Simulation summary

| Crystal | Space group | Case | Theory | Result | expt. |
|---|---|---|---|---|---|
| PbSbO2Br | I4mm | - | PBE | cell parameter a 3.933 angstrom; unit cell dimension c 13.31 angstrom | - |
| B2 AlRu | - | Ag replacing Ru, 1 out of 16 | PBEsol | cell parameter a 2.988 angstrom; mean dopant–neighbour distance over the 8 closest atoms 2.671 angstrom; change in average atomic volume 0.785 % | - |
| Ni₃Pt | C2/c | - | PBE | cell parameter a 5.158 angstrom; b-axis lattice constant 10.34 angstrom; unit cell dimension c 4.467 angstrom; ρ 12.60 g/cm³; avg. NN distance rNN 2.518 angstrom; angle between the a and c axes of the conventional cell 124.8 ° | - |
| Br₄GaNa | Cmcm | - | PBE+D3(BJ) | cell parameter a 10.24 angstrom; b-axis lattice constant 7.468 angstrom; unit cell dimension c 10.30 angstrom; ρ 3.476 g/cm³; avg. NN distance rNN 2.461 angstrom; mean interatomic distance between sodium and its 4 nearest neighbouring atoms 2.987 angstrom | - |
| paraguanajuatite (Bi₂Se₃) | - | - | PBE+D3(BJ) | cell parameter a 4.144 angstrom; unit cell dimension c 28.42 angstrom | a = 4.133, c = 28.62 Å (paraguanajuatite, synthetic) |
| Hf3N4 | I41/amd | - | PBEsol | cell parameter a 6.355 angstrom; unit cell dimension c 8.978 angstrom | - |
| MoSe₄Ti | P6̄m2 | Nb replacing Ti, 25% Nb doping | r2SCAN+D3(BJ) | cell parameter a 3.382 angstrom; unit cell dimension c 12.86 angstrom; mean dopant–neighbour distance over the 6 closest atoms 2.565 angstrom; change in average atomic volume 0.120 % | - |
| Hf10CuSn7 | P-31m | - | PBE | cell parameter a 8.667 angstrom; unit cell dimension c 5.871 angstrom | - |
| OZr₃ | R3̄c | P replacing O, 1 out of 8 | PBE | cell parameter a 5.689 angstrom; unit cell dimension c 15.90 angstrom; mean dopant–neighbour distance over the 6 closest atoms 2.480 angstrom; change in average atomic volume 2.823 % | - |
| ScInAl2N4 | I-4 | Ge substituting for In, 1 in 4 | r2SCAN | cell parameter a 4.669 angstrom; unit cell dimension c 9.075 angstrom; mean dopant–neighbour distance over the 4 closest atoms 1.990 angstrom; change in average atomic volume -1.147 % | - |
| O₂Si | I4/mcm | Ge replacing Si, 1 out of 8 | r2SCAN+D3(BJ) | cell parameter a 5.599 angstrom; unit cell dimension c 4.751 angstrom; mean dopant–neighbour distance over the 4 closest atoms 1.780 angstrom; change in average atomic volume 1.071 % | - |
| Br₂CuO₂Sr₂ | I4/mmm | Te replacing Br, 1 out of 10 | PBE+D3(BJ) | cell parameter a 4.017 angstrom; unit cell dimension c 17.04 angstrom; mean dopant–neighbour distance over the 5 closest atoms 3.080 angstrom; change in average atomic volume 0.867 % | - |